Calculated properties

r²SCAN-D4/SMD//B3LYP-D4 with no outer waters and a literature proton hydration energy gives the aqueous equilibrium [Ce(HO2)(H2O)7]³⁺ ⇌ [Ce(O2)(H2O)6]²⁺ + H2O + H⁺ (ligand, in any protonation state: peroxide) (remark: the same calculation in ωB97M-V/SMD missed its lab check; the method's mean absolute error on like measurements is 4.0 log units; a structure keeps a stray imaginary mode) a pK_a at 25 °C of -7.4.
LAK on r²SCAN geometries gives Al-doped ZnO (P63mc, 1.39% of Zn sites substituted, 5.9×10²⁰ cm⁻³) (periodic array of neutral dopants, at the undoped r2SCAN lattice, no spin-orbit coupling) (remark: not checked against measurements) a Fermi-surface band velocity as a fraction of the undoped band's, corrected for folding by the dopant superlattice of 1, an unfolded spectral weight at the Fermi wave vector kF of 99 %, an Al band character at EF of 0.4 % and a projection of the pristine host band onto the atom the dopant replaces, at the Fermi surface of 0.7 %.
r²SCAN on HSE06 geometries gives a vacancy of O next to a vacancy of O in HfSiO4 in I41/amd (charge -3, spin 1/2, about C1 symmetry, nucleus: O with 1 Si at 1.62 Å and 2 Hf at 2.17 to 2.36 Å, 3.7 Å from the atom with the most spin) (remark: the sign means little, as η is near 1) an e²qQ/h for ¹⁷O of 2.55 MHz.
HSE06 on r²SCAN geometries predicts that an In atom (bonded to 5 O at 2.04 to 2.29 Å) in amorphous InGaZnO₄ (defect-free, quenched sample 1) (remark: such values missed their lab check, which had only other elements; a learned potential made the glass) has a C_Q(¹¹⁵In) of 287 MHz.
r²SCAN+rVV10 gives Si(110), each top Si atom capped by one H, after adsorption of 1.6 HF nm⁻² (1.25 nm² cell) (remark: a rebuilt layer, which a real surface needn't reach; from a provisional projection) an ICOHP_avg,before of retained Si–Si back bonds for surface Si that ends up bonded to 1 added H of -5.54 eV and an avg. ICOHP (Si–Si back bonds, intact), after modification, surface Si bound to 1 added H of -5.58 eV.
ωB97X-D3(BJ) predicts that gaseous CrF2 (name: chromium difluoride) has a Cr partial atomic charge (Hirshfeld) of 0.70 e, a Hirshfeld atomic charge of each F of -0.35 e, a net Hirshfeld spin population at the Cr site of 3.89 and a Hirshfeld spin population per F atom of 0.06.
transition-state theory on rev-vdW-DF2//r²SCAN+rVV10 predicts that the reaction O-H* + Ru(EtCp)(NC4H4) → O-Ru(NC4H4)* + EtCpH (Ru(EtCp)(NC4H4) = (ethylcyclopentadienyl)(pyrrolyl)ruthenium) on TiN(111) capped by 1 ML O in the next-layer N positions, with one in three O bearing H (0.93 nm² cell, gas at 10 Pa) (remark: this method missed its lab check on sticking probabilities; the path was followed in a higher electronic state; with estimated vibrations) has a log10 k_fwd (k_fwd in s⁻¹, adsorbed reactant) at 250 °C of -9.7.
ωB97M-V//ωB97X-D3(BJ) predicts that the reaction Mo(O)H⁺(g) → MoH(g) + O⁺(g) (remark: not checked against measurements) has an energy of dissociation at 0 K of 11.73 eV.
ωB97M-V/SMD//B3LYP-D4 predicts that the first intermediate in the aqueous cleavage of the Si-O bond of Si-OH at a corner of the cage Si4O6, whose other corners bear H (a cluster model of SiO2) by H3PO4 (3 further explicit waters, etchant at 1 mol/L, associative path; at this point: adduct) has a WBI(Si–O_leaving) of 0.72, an IAO net charge q(Si) of the central atom of 1.87 e and a leaving-oxygen IAO charge of -0.85 e.
r2SCAN gives the 11 O atoms (those within 4 Å of the defect) at interstitial H (charge -1; as H on metal; nearest metals Zn at 1.7 Å, In at 1.8 Å, In at 2.7 Å, Zn at 3.3 Å and In at 3.4 Å) in amorphous InGaZnO_x (In/Ga/Zn molar ratio 1/3/6) (remark: not checked against measurements; a learned potential made the glass; usually not the lowest form at this charge; without the cell's charged background, about 0.2 eV higher per unit of positive charge) an initial-state ⟨EB(defect) − EB(no defect)⟩ for the O 1s level of the same atoms of -0.18 eV.
rev-vdW-DF2 predicts that Ti_Mo in the outermost atomic layer of Mo(110) has a signed vertical distance of Ti above the clean slab's top atoms of 0.07 Å, an off-site relaxation distance of titanium of 0.08 Å, a shortest Ti–Mo distance of 2.72 Å, a Bader net atomic charge Q(Ti) of 0.93 e and a maximal displacement magnitude among host atoms of 0.05 Å.
DD-PBE0 on HSE06 geometries gives a complex of Si-site C and an O vacancy defect (C_{Si}–Vac_{O}) in α-quartz SiO₂ in P3₂21 (charge -1, spin 1/2, about C1 symmetry, nucleus: O with 2 Si at 1.60 to 1.62 Å, 2.81 Å from the atom with the most spin) a Fermi contact hyperfine coupling a_iso of ¹⁷O of -10.9 MHz, an A_dip(¹⁷O) (A∥ = A_iso + 2A_dip) of -3.02 MHz, an e²qQ/h for ¹⁷O of -5.13 MHz and a net spin within the atom's Voronoi cell of 0.019 electrons.
HSE06 (partly with r²SCAN force constants) + T-matrix and Boltzmann transport gives As-site P (P_{As}) in cubic AlAs (neutral) (remark: the same calculation in r2SCAN missed its lab check) a lattice thermal conductivity (LTC) with 1 × 10^17 defects/cm^3 at T = 300 K of 100 W/m-K, a lattice thermal conductivity at 300 K for a defect concentration of 1 × 10¹⁸ cm⁻³ of 99.2 W/m-K, a κL at 300 K with 1 × 10¹⁹ defects/cm³ of 92.3 W/m-K, a phonon thermal conductivity at 300 K and a defect density of 1 × 10²⁰ cm⁻³ of 64.2 W/m-K and a 300 K lattice thermal conductivity at a defect density of 1E21 cm-3 of 28.0 W/m-K.
rev-vdW-DF2 gives CHNC(CH₃)NC on Ir(111) (remark: this method missed its lab check) a formation energy E_f with respect to gaseous CH₄, NH₃ and H₂ of 4.29 eV.
B2GP-PLYP-D3(BJ)//ωB97X-D3(BJ) gives the gas-phase dissociative electron attachment e⁻ + S(OH)(OiPr) → S(OH)⁻ + OiPr (remark: not checked against measurements) a reaction threshold energy from thermochemistry at 0 K of 1.26 eV.
r²SCAN+rVV10 predicts that a free-standing (111) slab of polar orthorhombic (Pca21) ZrO₂ with 8 cation layers (polar axis c, with 4 × (O replaced by 2 F) on each face per 46 Å² cell) (remark: not checked against measurements) has a mean bond length of F bound to 1 cation (at the polarization's negative face) of 1.88 Å, a mean Bader charge of F bound to 1 cation (at the polarization's negative face) of -0.65 e, a mean bond distance from F to its 2 nearest-neighbor cations at the surface the polarization points away from of 2.15 Å, an average partial charge (Bader) of F with cation coordination number 2 at the negative polar surface of -0.74 e, a mean bond distance from F to its 3 nearest-neighbor cations at the surface the polarization points away from of 2.25 Å and an average partial charge (Bader) of F with cation coordination number 3 at the negative polar surface of -0.79 e.
r²SCAN+rVV10//rev-vdW-DF2 gives CHC adsorbed on Ru(0001) with an N precoverage of 3.9 nm⁻² (1.02 nm² cell) (remark: the same calculation in rev-vdW-DF2 missed its lab check on clean surfaces; the layer rearranges into a higher form than its reference, and a lower one may exist; the search may have missed a lower arrangement of the layer) an E_form using CH₄ gas and H₂ gas as references of 2.85 eV and an E_ads − E_ads(clean surface), positive if weaker of 0.86 eV.
r²SCAN ΔSCF gives an O atom (of a hydroxyl; neighbours Zn at 2.01 Å (which has 4 O), In at 2.12 Å (5 O); H at 0.971 Å; 0.97 Å from the defect) at interstitial H (charge -1; as a hydroxyl; nearest metals Zn at 2.4 Å, Zn at 2.5 Å, In at 2.7 Å, In at 2.7 Å and In at 3.5 Å) in amorphous In-Zn oxide (In:Zn = 5:1) (remark: a learned potential made the glass; it may ionize in a larger cell; metals trap two of the electrons, and in HSE06 such forms are almost never as stable as charge +1; includes a lasting rearrangement of the glass; without the cell's charged background, about 0.2 eV higher per unit of positive charge) a ΔEB(O 1s) with respect to the pristine-film O average of 1.38 eV.
r2SCAN gives a complex of a Ga vacancy defect and F in an interstitial position (Vac_{Ga}–Fᵢ) in wurtzite GaN (charge -2) a net Bader charge of one gallium atom located 3.2 Å from the centre of the defect of 1.62 e, an average partial charge from Bader analysis of 3 gallium atoms 3.3 Å away from the defect center of 1.61 e, an average partial charge from Bader analysis of 2 nitrogen atoms 3.3 Å away from the defect center of -1.61 e, an average partial charge from Bader analysis of 2 gallium atoms 3.6 Å away from the defect center of 1.62 e and an average partial charge from Bader analysis of 2 gallium atoms 3.9 Å away from the defect center of 1.62 e.
B2GP-PLYP-D3(BJ)//ωB97X-D3(BJ) gives gaseous GeF4(SMe2) (name: (dimethyl sulfide)tetrafluorogermanium) (remark: not checked against measurements) a vertical IE of 10.57 eV, an adiabatic ionization energy (AIE) with the cation as a loose complex of fragments of 8.79 eV, an adiabatic EA with the anion optimized to a complex of weakly interacting fragments of 1.25 eV and a VDE (fragmented anion, loosely held together) of 3.97 eV.
HISS predicts that interstitial oxygen in amorphous Ga₂O₃ (at a site where it rests at charge 0 as a peroxide ion, with O bonded to Ga at 2.14 Å, Ga at 2.16 Å, and O bonded to Ga at 1.84 Å) (remark: a learned potential made the glass; not checked against measurements, and a related check on crystals missed; a single hole may be bound too weakly; one site in one model) has a charge-state transition level (-/0) under the CBM of 1.64 eV, a charge-state transition level (2-/-) under the CBM of 2.75 eV, a charge-state transition level (-/0) referenced to the VBM of 3.05 eV and a charge-state transition level (2-/-) referenced to the VBM of 1.93 eV.
rev-vdW-DF2 on r²SCAN+rVV10 geometries gives one Kr atom in a-SiN:H ([H] = 20 at.%, cell composition Si₄₄N₆₂H₂₆) (at one cell's lowest site, centred 0.73 Å from the nearest atom of the undisturbed glass, closest contact Kr to H 2.29 Å) (remark: not checked against measurements; the glass is a bond-switching model) an E_sol (vs. free gas, < 0 if bound) of 0.54 eV.
PBEsol on r²SCAN geometries gives one Ga interstitial in organosilicate glass (SiCOH) with one CH3 per Si (charge +2, Fermi level at mid-gap, mean over cells' lowest sites) (remark: not checked against measurements; the glass is a bond-switching model) a dissolution energy relative to bulk Ga of 5.08 eV and a solution energy relative to a free Ga atom of 2.02 eV.
r2SCAN predicts that SrCdGe in Pnma (r2SCAN structure, axes b < a < c) (remark: its Fermi surface is small, so slight doping could change this greatly) has a ballistic conductance per unit area across the (111) plane of 0.0461 ×10¹⁵ S/m².
transition-state theory on r²SCAN+rVV10 (no better than guessing on published processes) gives the initial uptake of tricarbonyl(trimethylenemethane)ruthenium after the inhibitor (dimethylamino)trimethylsilane (100 Pa; a layer with a one-molecule gap in each cell wherever it stays) on bare Ru(0001) versus amorphous SiO2 with 4.1 OH per nm² (precursor at 10 Pa) (remark: this method missed its lab check on sticking probabilities; first steps on ideal surfaces, not a film's selectivity; one patch of a glass that a learned potential made; the reference surface relaxed to a lower form; the slab has a lower form; this approach missed its lab check on selectivity; uptake on Ru(0001) may be too high; uptake on SiO2 is rough) a decadic logarithm of the uptake rate ratio r(Ru(0001))/r(SiO₂) at 150 °C of 18.1.
rev-vdW-DF2 on r²SCAN+rVV10 geometries gives one NH3 molecule in p-OSG (SiCOH) with 2 CH3 per 3 Si (cell composition Si₂₇C₁₈O₄₅H₅₄) (at one cell's bottleneck, centred 2.65 Å from the nearest atom of the undisturbed glass, closest contact N to H 2.60 Å) (remark: not checked against measurements; the glass is a bond-switching model) an energy barrier for permeation from the gas phase to the highest saddle point on the most favourable path through the glass of -0.21 eV and an Ea for diffusion (highest transition state on the easiest route through the glass vs. the most stable site) of 0.11 eV.
ωB97M-V/SMD//B3LYP-D4 predicts that aqueous-phase silicon–oxygen bond cleavage by HF₂⁻ in hydrogen silsesquioxane modeled as the SiH₂(OH)–OSiH₃ cluster (3 further explicit waters, etchant at 1 mol/L, associative path) (remark: this method missed its lab check) has a gas-phase electronic energy component of the Gibbs free energy of activation at 25 °C of -61.7 kJ/mol, a ΔΔG‡_solv (continuum model, 25 °C) of 40.6 kJ/mol, a ZPE correction to the activation free energy at 25 °C of 10.5 kJ/mol, a thermal enthalpy contribution to ΔG‡ at 25 °C of -0.5 kJ/mol and a −TΔS‡ at 25 °C of 52.4 kJ/mol.
r2SCAN predicts that 4H-SiC (P63mc) at a substitutional N doping level of 7.6×10²⁰/cm³ (1.56% of C lattice sites) (periodic array of neutral dopants, site beside 4 Si (quasi-cubic), at the undoped r2SCAN lattice, site symmetry 3m, no spin-orbit coupling) (remark: the same calculation in HSE06 missed its lab check; another form is close in energy, and other methods may prefer it) has a c-axis optical effective mass of the undoped host at the same electron density in the rigid-band approximation of 0.556 m_0 and a basal-plane (⊥ c) electron conductivity mass of the pristine host under equivalent rigid-band n-type doping of 0.375 m_0.
HSE06 predicts that an O vacancy near the interface of Si4O5N2 on Si(001) (4.7 Å into the amorphous Si4O5N2 from interface 1, at a site bonded to 2 Si) (remark: one site in one model; shallow levels aren't counted; the defect moves or rebonds away from this site; probably a metastable form) has a charge state of lowest formation energy with EF at the silicon valence band edge of 2 e.
ωB97M-V//ωB97X-D3(BJ) gives the gas-phase dissociation GeH3(NHMe)⁺ → GeH3⁺ + NHMe (remark: not checked against measurements) an energy of dissociation at 0 K of 2.89 eV.
optB88-vdW//rev-vdW-DF2 gives the reaction cyclo[CH2CH2CHCHCH]* → CpH* + H* on Hf/N-terminated HfN(100) (remark: not checked against measurements; the program warned about an electronic state) a ΔEr (each adsorbed species calculated separately) of -0.12 eV.
r2SCAN predicts that Cl in an interstitial position (Clᵢ) in cubic Y₂O₃ in Ia-3 (remark: a lower state may be missing) has a number of unpaired electrons in the 0 charge state of 1.